First-principles data

## a-SiO<sub>2</sub> (4.1 OH/nm²), adsorbed product of the step O-H* + O-AlMe(OiPr)* → (O)2Al(OiPr)* + CH4 (earlier: AlMe2(OiPr) monomer binds at O-H and loses Me as CH4), coverage 0.69 per nm²
r2SCAN on r2SCAN+rVV10 geometries results
remark: one small patch, and a learned potential made the glass; the surface is metastable, as it has a lower form; the product may have lower forms
shift of the vacuum level by the adsorbate (relative to the adsorbate-free surface): -0.47 eV

## hydroxylated (0001) surface of α-Al<sub>2</sub>O<sub>3</sub> with a bridging OH density of 15.3 nm⁻², intact adsorbed NbF5, coverage 0.73 per nm²
r2SCAN on r2SCAN+rVV10 geometries results
remark: a bond of the surface opens
shift of the vacuum level by the adsorbate (relative to the adsorbate-free surface): 1.10 eV